Computed values

When Sc₃GaN₄ in R3̄m, rhombohedral is calculated with PET-OMat-S (machine-learned potential), the enthalpy of formation is -1.47 eV per atom.
When W₄Cr₃ in C2/m, monoclinic is calculated with MACE-MPA-0 (machine-learned potential), the enthalpy of formation is 0.10 eV per atom.
We ran PBEsol on cubic HfO2 in Fm-3m (remark: doubtful: it includes the strain energy of another functional's geometry) and found that its enthalpy of formation is -3.50 eV per atom. When HfO2 (monoclinic, P21/c) is measured, the formation enthalpy is -1144.7 kJ/mol (298 K).
When Sb₂GaP₃ in Imm2, orthorhombic is calculated with RPBE+D3 (remark: doubtful: it includes the strain energy of another functional's geometry), the enthalpy of formation is 0.01 eV per atom.
We ran PET-MAD-S 1.6 (machine-learned potential) on In2GaAl2As5 in R3m and found that its enthalpy of formation is -0.46 eV per atom.
When Si₂As₃PO₁₄ in P1, triclinic is calculated with MACE-MPA-0 (machine-learned potential), the enthalpy of formation is -1.81 eV per atom.
When Ga₂S₂Te in I4₁md, tetragonal is calculated with TPSS, the enthalpy of formation is -0.59 eV per atom.
We ran PBE on a freestanding sheet of PtTa₂S₄Se₂ (remark: doubtful: it includes the strain energy of another functional's geometry) and found that its enthalpy of formation is -0.80 eV per atom.
We ran PBEsol on Mn₂CoPdNi₁₂ in I4/mmm, tetragonal and found that its enthalpy of formation is -0.02 eV per atom.
When MgSnO₂ in P4mm, tetragonal is calculated with LDA, the enthalpy of formation is -2.00 eV per atom.
We ran PBE+U on V₂InSe₂O₁₀ in P1, triclinic and found that its enthalpy of formation is -1.58 eV per atom.
When TaRuCo2 in P4/mmm is calculated with PBE, the enthalpy of formation is -0.21 eV per atom.
When SnSrHf₂O₆ in P4/mmm, tetragonal is calculated with r2SCAN, the enthalpy of formation is -3.18 eV per atom.
When Pb₃Si₃N₈ in R3, rhombohedral is calculated with SevenNet-l3i5 (machine-learned potential), the enthalpy of formation is 0.23 eV per atom.
We ran PBEsol on TiNiGe₂Si₂ in C2, monoclinic and found that its enthalpy of formation is -0.19 eV per atom.
When a sheet of BiAsS3 is calculated with PBEsol, the enthalpy of formation is -0.20 eV per atom.
We ran PBE on Pd2NiGe2Si in P-4m2 (remark: doubtful: it includes the strain energy of another functional's geometry) and found that its enthalpy of formation is -0.26 eV per atom.
We ran PBE on YCuAl in P6̄2m, hexagonal (remark: doubtful: it includes the strain energy of another functional's geometry) and found that its enthalpy of formation is -0.47 eV per atom.
When WMoO₆ in P4/mmm, tetragonal is calculated with WC (remark: doubtful: it includes the strain energy of another functional's geometry), the enthalpy of formation is -2.02 eV per atom.
We ran LDA on Hg₂ZnSe₃ in C2, monoclinic (remark: doubtful: it includes the strain energy of another functional's geometry) and found that its enthalpy of formation is -0.29 eV per atom.
When AlIn₃Sb₄ in P4̄3m, cubic is calculated with PET-OMat-S (machine-learned potential), the enthalpy of formation is -0.11 eV per atom.
When ZrTaGe₂ in Pmm2, orthorhombic is calculated with PBEsol, the enthalpy of formation is -0.36 eV per atom.
We ran PBEsol on InScO₃ in P6₃/mmc, hexagonal and found that its enthalpy of formation is -2.59 eV per atom.
We ran PBE on SnSiO4 in Pnc2 and found that its enthalpy of formation is -2.00 eV per atom.